Simulation summary

transition-state theory on RPBE//r2SCAN+rVV10 gives the etch step F2(g) → F (on a further Si) + F (on its neighbour Ge and a further Si), with the surface's Ge-Si parted (the first reaction of F2 near the Si-Ge back bond of (*Ge)2SiF2; once the site has reacted with 1 F2; Ge in place of two of the site's Si neighbours) on silicon (100)-(2×1) with a single fluorine on each dimer atom (1.18 nm² cell) (remark: r2SCAN+rVV10 missed its lab check on barriers; another bond may react more easily; the saddle may be that of another motion) a log10 of the pseudo-first-order rate constant in s⁻¹ per free site, from the gas at 1 Torr and 25 °C of -1.8, a log10 of the pseudo-first-order rate constant in s⁻¹ per free site, from the gas at 1 Torr and 250 °C of 0.4 and a log10 of the pseudo-first-order rate constant in s⁻¹ per free site, from the gas at 1 Torr and 600 °C of 1.8.